HSE06 gives Ti₂PdTe₃Se₃ (R3) (at the lattice parameters of PdPt₂Te₃Se₃) a density of states within about 0.2 eV of the Fermi level of 0.413 states/eV per atom.
HSE06 gives TiAgGa₂ (P4/mmm) (at the lattice parameters of ZrAgGa₂) a density of states within about 0.2 eV of the Fermi level of 0.366 states/eV per atom and a mean Fermi velocity of 5.855 10⁵ m/s.
HSE06 gives BaAl₅ (P6/mmm) a density of states within about 0.2 eV of the Fermi level of 0.432 states/eV per atom.
HSE06 gives HfW2N (Cmmm) a density of states within about 0.2 eV of the Fermi level of 0.507 states/eV per atom and a mean Fermi velocity of 4.206 10⁵ m/s.